DFT results

crystal & system & theory & remark & result \\
\hline
an O vacancy with added H and F near the interface of Si4O5N2 on Si(001) & 0.3 Å into the amorphous Si4O5N2 from interface 1 & DFT (r2SCAN) & one site in one model; its depth differs with its charge; this method missed its lab check & Si–H bond length in charge state 0 1.475 Å; harmonic Si-H stretch frequency at charge 0 2282 cm^-1; anharmonic Si-H stretch wavenumber, charge state 0 2223 cm^-1; harmonic Si–deuterium stretch wavenumber, q = 0 1642 cm^-1; anharmonic fundamental Si–²H stretch wavenumber, charge state 0 1611 cm^-1 \\
S on Si's site with added H near the interface of SiO2 on Si0.75Ge0.25(001) strained to Si & d$_{int}$ = 3.9 Å (in Si$_{0.75}$Ge$_{0.25}$, from interface #1) & DFT (r2SCAN) & one site in one model; this method missed its lab check & Si–H bond length in charge state +1 1.474 Å; harmonic Si-H stretch frequency at charge +1 2264 cm^-1; anharmonic Si-H stretch wavenumber, charge state +1 2194 cm^-1; harmonic Si–deuterium stretch wavenumber, q = +1 1629 cm^-1; anharmonic fundamental Si–²H stretch wavenumber, charge state +1 1593 cm^-1 \\
N on Si's site with added H near the interface of nitrided SiO2 on Si(001) & 4.2 Å into the Si from interface 1 & DFT (r2SCAN) & one site in one model; this method missed its lab check & Si–H bond length in charge state 0 1.478 Å; harmonic Si-H stretch frequency at charge 0 2250 cm^-1; anharmonic Si-H stretch wavenumber, charge state 0 2175 cm^-1; harmonic Si–deuterium stretch wavenumber, q = 0 1619 cm^-1; anharmonic fundamental Si–²H stretch wavenumber, charge state 0 1580 cm^-1 \\
N vacancy with 2 H atoms added near the interface between Si$_3$N$_4$ and the polar faces of Al$_{0.25}$Ga$_{0.75}$N & Al$_{0.25}$Ga$_{0.75}$N(0001) metal face/a-Si$_3$N$_4$ interface 1, 1.2 Å into the Si$_3$N$_4$ & DFT (r2SCAN) & one site in one model; this method missed its lab check & Si–H bond length in charge state +1 1.506 Å; harmonic Si-H stretch frequency at charge +1 2024 cm^-1; anharmonic Si-H stretch wavenumber, charge state +1 1954 cm^-1; harmonic Si–deuterium stretch wavenumber, q = +1 1456 cm^-1; anharmonic fundamental Si–²H stretch wavenumber, charge state +1 1419 cm^-1 \\